Computed values

- SrMgSi2F12 (P-3): DFT-r2SCAN V/N 12 Å³ per atom